Simulation summary

Crystal & Space group & Method & G-modulus [GPa] & Elastic modulus [GPa] \\
\hline
Li4Sr3La5O12 & No. 6 & r2SCAN+rVV10 & 63 & 160 \\
phoenicochroite (basic lead chromate) & - & DFT (r2SCAN) & 14 & 37 \\
Co23Rh24InAs24 & No. 6 & DFT (r2SCAN) & 53 & 146 \\
Ta2CrB2 & No. 127 & r2SCAN+rVV10 & 228 & 545 \\
Zr3PSe3 & P21/m & DFT (r2SCAN) & 47 & 116 \\
NbMo5 & No. 65 & DFT (r2SCAN) & 114 & 298 \\
BiSb2Te3 & P-3m1 & DFT (r2SCAN) & 15 & 37 \\
Sr6CdHf(BO3)6 & No. 148 & DFT (r2SCAN) & 42 & 108 \\
Y2Se & No. 63 & r2SCAN+rVV10 & 39 & 97 \\
thallium tetracyanoborate (TlBC4N4) & No. 88 & DFT (r2SCAN) & 7 & 18 \\
CaAl2Si2-type BaCd2As2 & No. 164 & r2SCAN+rVV10 & 30 & 76 \\
La3Pd4Si4 & No. 71 & DFT (r2SCAN) & 39 & 104 \\